DFT results

alpha-Al2O3 (R-3c), C on Al's site next to La on Al's site, charge +1, atom: Al with 6 O at 1.79 to 2.25 Å, 3.1 Å from the defect
functional: HSE06 ΔSCF on r²SCAN geometries
remark: such values missed their lab check, which had only other elements
Al 2p core-level binding energy shift from the defect-free crystal: 0.64 eV

amorphous Al2O3 on amorphous SiO2, Al atom (bonded to 1 H at 1.65 Å and 3 O at 1.71 to 1.74 Å; bonded to the added H; 2.3 Å into the amorphous Al2O3 from the interface) at an O vacancy with added 2 H (charge +2; 3.0 Å into the amorphous Al2O3 from the interface) in a stack
functional: r²SCAN ΔSCF on HSE06 geometries
remark: atoms' shifts narrowly missed their lab check; one small model of the interface; the frozen core made Al's shifts 12% off in test molecules
Al 2p core-level shift with respect to the mean binding energy in the interior of a-Al2O3 without the defect: 0.47 eV

Al2O3 on (0001)-oriented Al0.25Ga0.75N, Al atom (bonded to 4 O at 1.74 to 1.85 Å; 3.3 Å from the defect's centre; 4.8 Å into the amorphous Al2O3 from the interface at the Ga face (0001) of Al0.25Ga0.75N) at interstitial H (charge +1; 4.9 Å into the amorphous Al2O3 from the interface at the N face (000-1) of Al0.25Ga0.75N) in a stack
functional: r²SCAN ΔSCF on HSE06 geometries
remark: atoms' shifts narrowly missed their lab check; one small model of the interface; the glass has partly ordered; the frozen core made Al's shifts 12% off in test molecules
Al 2p binding energy shift with respect to the same atom without the defect: 0.38 eV

rhombohedral perovskite lanthanum aluminate, (H_i + H_i) complex, charge +2, atom: Al with 6 O at 1.82 to 2.03 Å, 2.0 Å from the defect
functional: r²SCAN ΔSCF
remark: such values missed their lab check, which had only other elements
Al 2p core-level binding energy shift from the defect-free crystal: 0.49 eV
Al 2p BE shift due to initial-state effects, relative to the perfect lattice: 0.48 eV
final-state relaxation contribution to the Al 2p BE shift from the perfect-lattice value: 0.01 eV

HfSiO4 (I41/amd), Al on Si's site next to Al on Si's site, charge 0, atom: Al with 4 O at 1.70 to 1.86 Å, part of the defect
functional: HSE06 ΔSCF on r²SCAN geometries
remark: such values missed their lab check, which had only other elements
Al 2p core-level binding energy shift relative to substitutional Al on the Si site in charge state -1: 1.07 eV

aluminum nitride, (C_N + Ga_Al) complex, charge -1, atom: Al with 1 C at 1.89 Å and 3 N at 1.91 to 1.92 Å, 1.9 Å from the defect
functional: PBEsol ΔSCF on r²SCAN geometries
remark: such values missed their lab check, which had only other elements
Al 2p core-level binding energy shift from the defect-free crystal: -1.21 eV

hexagonal lanthanum oxide, (Al_La + Zr_La) complex, charge -1, atom: Al with 4 O at 1.77 to 1.83 Å, 1 Zr at 3.17 Å and 2 La at 3.23 Å, part of the defect
functional: HSE06 ΔSCF on r²SCAN geometries
remark: such values missed their lab check, which had only other elements
Al 2p core-level binding energy shift relative to substitutional Al on the La site in charge state 0: -0.25 eV

Al2O3 on 4H-SiC(0001), Al atom (bonded to 1 H at 1.52 Å and 3 O at 1.74 to 1.80 Å; bonded to the added H; 2.4 Å into the amorphous Al2O3 from the interface at the Si face (0001) of 4H-SiC) at interstitial H (charge -1; 2.9 Å into the amorphous Al2O3 from the interface at the Si face (0001) of 4H-SiC) in a stack
functional: PBEsol ΔSCF on HSE06 geometries
remark: atoms' shifts narrowly missed their lab check; one small model of the interface; includes a wider rearrangement of the stack; the frozen core made Al's shifts 12% off in test molecules
Al 2p core-level shift with respect to the mean binding energy in the interior of a-Al2O3 without the defect: -1.08 eV
initial-state term of the Al 2p XPS chemical shift, measured from the mean peak position within the amorphous Al2O3 layer of the model without the defect: -0.87 eV
total minus initial-state Al 2p BE shift, both measured from the mean line inside the amorphous Al2O3 with the defect absent: -0.21 eV

h-boron nitride, (Al_B + B_N) complex, at the measured lattice, charge -2, atom: Al with 2 N at 1.77 Å and 1 B at 1.88 Å, part of the defect
functional: PBEsol ΔSCF on r²SCAN geometries
remark: such values missed their lab check, which had only other elements
Al 2p core-level binding energy shift relative to substitutional Al on the B site in charge state 0: -2.39 eV

Al2O3 on Si(001), Al atom (bonded to 3 O at 1.79 to 1.81 Å and 1 Al at 2.46 Å; 1.6 Å from the defect's centre; 6.9 Å into the amorphous Al2O3 from the other interface) at an O vacancy (charge 0; 6.7 Å into the amorphous Al2O3 from the interface) in a stack
functional: HSE06 ΔSCF
remark: atoms' shifts narrowly missed their lab check; one small model of the interface; includes a wider rearrangement of the stack; the frozen core made Al's shifts 12% off in test molecules
Al 2p binding energy shift with respect to the same atom without the defect: -0.91 eV

gallium nitride, (Al_Ga + Be_Ga) complex, charge -1, atom: Al with 4 N at 1.88 to 1.93 Å, part of the defect
functional: PBEsol ΔSCF on r²SCAN geometries
remark: such values missed their lab check, which had only other elements
Al 2p core-level binding energy shift relative to substitutional Al on the Ga site in charge state 0: -0.45 eV

HZO (Pc, #7), (Al_Hf + La_Zr) complex, polar orthorhombic phase, Hf and Zr in alternate (001) planes, charge -2, atom: Al with 5 O at 1.82 to 2.01 Å, part of the defect
functional: HSE06 ΔSCF on r²SCAN geometries
remark: such values missed their lab check, which had only other elements
Al 2p core-level binding energy shift relative to substitutional Al on the Hf site in charge state -1: -0.24 eV

amorphous Al2O3 on amorphous In3GaZn2O8, Al atom (bonded to 3 O at 1.81 to 1.84 Å and 1 Al at 2.77 Å; 1.5 Å from the defect's centre; 2.0 Å into the amorphous Al2O3 from the interface) at an O vacancy (charge 0; 2.1 Å into the amorphous Al2O3 from the interface) in a stack
functional: r²SCAN ΔSCF on HSE06 geometries
remark: atoms' shifts narrowly missed their lab check; one small model of the interface; the frozen core made Al's shifts 12% off in test molecules
Al 2p binding energy shift with respect to the same atom without the defect: -0.41 eV

Si3N4 on polar Al0.25Ga0.75N surfaces, Al atom (bonded to 3 N at 1.81 to 1.82 Å; 2.4 Å from the defect's centre; 5.7 Å into the Al0.25Ga0.75N from the interface at the metal face (0001) of Al0.25Ga0.75N) at an N vacancy (charge +3; 5.8 Å into the Al0.25Ga0.75N from the interface at the N face (000-1) of Al0.25Ga0.75N) in a stack
functional: HSE06 ΔSCF
remark: atoms' shifts narrowly missed their lab check; one small model of the interface; the frozen core made Al's shifts 12% off in test molecules
Al 2p binding energy shift with respect to the same atom without the defect: 1.90 eV

aluminum arsenide, (O_As + Si_Al) complex, charge 0, atom: Al with 1 O at 1.89 Å and 3 As at 2.46 to 2.52 Å, 1.9 Å from the defect
functional: PBEsol ΔSCF on r²SCAN geometries
remark: such values missed their lab check, which had only other elements; one k-point can split like atoms by about 0.3 eV
Al 2p core-level binding energy shift from the defect-free crystal: 0.75 eV

a-HfO2/a-Al2O3 stack, Al atom (bonded to 5 O at 1.84 to 1.93 Å; 4.0 Å from the defect's centre; 5.0 Å into the amorphous Al2O3 from the other interface) at interstitial H (charge +1; 4.9 Å into the amorphous Al2O3 from the interface) in a stack
functional: HSE06 ΔSCF
remark: atoms' shifts narrowly missed their lab check; one small model of the interface; the frozen core made Al's shifts 12% off in test molecules
Al 2p binding energy shift with respect to the same atom without the defect: 0.73 eV

baddeleyite (zirconia), (Al_Zr + Ge_Zr) complex, charge -3, atom: Al with 6 O at 1.86 to 2.07 Å, part of the defect
functional: HSE06 ΔSCF on r²SCAN geometries
remark: such values missed their lab check, which had only other elements
Al 2p core-level binding energy shift relative to substitutional Al on the Zr site in charge state -1: -0.41 eV

Al2O3 on (0001)-oriented GaN, Al atom (bonded to 4 O at 1.73 to 1.82 Å; 3.2 Å from the defect's centre; 1.6 Å into the amorphous Al2O3 from the interface at the Ga face (0001) of GaN) at an O vacancy with added H (charge +3; 2.7 Å into the amorphous Al2O3 from the interface at the Ga face (0001) of GaN) in a stack
functional: PBEsol ΔSCF on HSE06 geometries
remark: atoms' shifts narrowly missed their lab check; one small model of the interface; the glass has partly ordered; includes a wider rearrangement of the stack; atoms move off their sites; the passivant doesn't stay bonded at the defect; the frozen core made Al's shifts 12% off in test molecules
Al 2p core-level shift with respect to the mean binding energy in the interior of a-Al2O3 without the defect: 0.43 eV
initial-state term of the Al 2p XPS chemical shift, measured from the mean peak position within the amorphous Al2O3 layer of the model without the defect: 0.57 eV
total minus initial-state Al 2p BE shift, both measured from the mean line inside the amorphous Al2O3 with the defect absent: -0.14 eV

amorphous Al2O3 on amorphous InGaZn4O7, Al atom (bonded to 4 O at 1.70 to 1.80 Å; 2.7 Å from the defect's centre; 1.4 Å into the amorphous InGaZn4O7 from the interface) at an O vacancy with added N (charge +2; spin moment 1 μB; 0.6 Å into the amorphous InGaZn4O7 from the interface) in a stack
functional: r²SCAN ΔSCF on HSE06 geometries
remark: atoms' shifts narrowly missed their lab check; one small model of the interface; the mean of any spin-split line; includes a wider rearrangement of the stack; the frozen core made Al's shifts 12% off in test molecules
Al 2p binding energy shift with respect to the same atom without the defect: 0.44 eV

quartz-type germanium dioxide, (Al_Ge + Y_Ge) complex, charge 0, atom: Al with 4 O at 1.70 to 1.87 Å, part of the defect
functional: r²SCAN ΔSCF
remark: such values missed their lab check, which had only other elements
Al 2p core-level binding energy shift relative to substitutional Al on the Ge site in charge state -1: 1.60 eV
initial-state contribution to the Al 2p core-level shift relative to substitutional Al on the Ge site in charge state -1: 1.66 eV
core-hole screening contribution to the Al 2p binding-energy shift with respect to substitutional Al_Ge with charge -1: -0.06 eV

tetragonal SrTiO3 (I4/mcm), Al on Ti's site next to F on O's site, charge 0, on the O site with 2 Ti at 1.96 Å and 4 Sr at 2.76 Å, atom: Al with 5 O at 1.85 to 1.91 Å and 1 F at 1.95 Å, part of the defect
functional: PBEsol ΔSCF on r²SCAN geometries
remark: such values missed their lab check, which had only other elements
Al 2p core-level binding energy shift relative to substitutional Al on the Ti site in charge state -1: 0.20 eV

Al2O3 on (001) germanium, Al atom (bonded to 4 O at 1.87 to 2.08 Å; 1.7 Å from the defect's centre; 5.1 Å into the amorphous Al2O3 from the interface) at an O vacancy (charge 0; 3.5 Å into the amorphous Al2O3 from the interface) in a stack
functional: HSE06 ΔSCF
remark: atoms' shifts narrowly missed their lab check; one small model of the interface; the frozen core made Al's shifts 12% off in test molecules
Al 2p binding energy shift with respect to the same atom without the defect: -0.50 eV

a-Al2O3/a-InGa3Zn2O8 stack, Al atom (bonded to 1 H at 1.64 Å and 3 O at 1.72 to 1.78 Å; bonded to the added H; 1.8 Å into the amorphous Al2O3 from the interface) at an O vacancy with added 2 H (charge +2; 0.1 Å into the amorphous Al2O3 from the interface) in a stack
functional: PBEsol ΔSCF on HSE06 geometries
remark: atoms' shifts narrowly missed their lab check; one small model of the interface; includes a wider rearrangement of the stack; the frozen core made Al's shifts 12% off in test molecules
Al 2p binding energy shift with respect to the same atom without the defect: 0.67 eV
initial-state contribution to the Al 2p core-level shift relative to the same atom without the defect: 0.92 eV
final-state term of ΔE_B(Al 2p) relative to the same atom in the defect-free model: -0.25 eV

Al2O3 on As-terminated In0.5Ga0.5As(001), Al atom (bonded to 1 F at 1.78 Å and 4 O at 1.79 to 2.04 Å; bonded to the added F; 2.8 Å into the amorphous Al2O3 from the interface) at a regular As-As bond with added F (charge -1; 0.2 Å into the In0.5Ga0.5As from the interface) in a stack
functional: PBEsol ΔSCF on HSE06 geometries
remark: atoms' shifts narrowly missed their lab check; one small model of the interface; the alloy is an ordered stand-in; the passivant doesn't stay bonded at the defect; the frozen core made Al's shifts 12% off in test molecules
Al 2p core-level shift with respect to the mean binding energy in the interior of a-Al2O3 without the defect: -0.03 eV
initial-state term of the Al 2p XPS chemical shift, measured from the mean peak position within the amorphous Al2O3 layer of the model without the defect: -0.03 eV
total minus initial-state Al 2p BE shift, both measured from the mean line inside the amorphous Al2O3 with the defect absent: 0.00 eV

Al2O3 (amorphous) on In2O3(001) (bixbyite), Al atom (bonded to 3 O at 1.74 to 1.81 Å and 1 Al at 2.69 Å; 1.5 Å from the defect's centre; 0.9 Å into the amorphous Al2O3 from the interface) at an O vacancy (charge 0; 1.9 Å into the amorphous Al2O3 from the interface) in a stack
functional: r²SCAN ΔSCF on HSE06 geometries
remark: atoms' shifts narrowly missed their lab check; one small model of the interface; the frozen core made Al's shifts 12% off in test molecules
Al 2p core-level shift with respect to the mean binding energy in the interior of a-Al2O3 without the defect: -1.97 eV

monoclinic HfO2 (P21/c), Al on Hf's site next to interstitial Cu, charge -2, atom: Al with 5 O at 1.86 to 1.99 Å and 1 Cu at 2.56 Å, part of the defect
functional: HSE06 ΔSCF on r²SCAN geometries
remark: such values missed their lab check, which had only other elements
Al 2p core-level binding energy shift relative to substitutional Al on the Hf site in charge state -1: -0.20 eV